Simulation summary

At the PBEsol level, a neutral vacancy on the W sublattice (V_{W}) in zirconium tungsten nitride (Zr3WN6) [No. 36] (simulation box of 40 atoms) shows a calculated widest gap near the Fermi level of 0.895 eV and a calculated gap between filled and empty levels of 0.895 eV. At the HSE06 level, a neutral vacancy on the Te sublattice (V_{Te}) (site 2 of 2) in ordered ZnS0.4Se0.2Te0.4 [No. 8] (simulation box of 30 atoms) shows a mean outward shift of the defect site's first shell of neighbours of -0.156 Å and a largest shift of a host atom of 0.790 Å. According to rVV10, a two-dimensional (2D) nanosheet of CF2Sc2 [No. 164] (2 ML) has a cleavage energy of 0.48 J/m². At the MACE-MPA-0+D3(BJ) (machine-learned potential) level, ordered In0.25Ga0.75S [No. 8] shows a volume of 23.4 Å³ per atom. According to BEEF-vdW, the (001) surface of LaAlGe2 [Cmcm] (9.4 Å film) has a calculated band gap of 0.00 eV. According to PBEsol, Ag2Au3CuIn4Sn2 [No. 42] has a formation energy of -0.11 eV per atom. According to r²SCAN, SrCa2PbTe4 [P2/m] has a lattice constant a of 7.963 Å, a lattice constant b of 4.598 Å and a lattice constant c of 7.995 Å. At the PET-OMat-S (machine-learned potential) level, Ti3MnO8 [Cm] shows a volume of 12.0 Å³ per atom.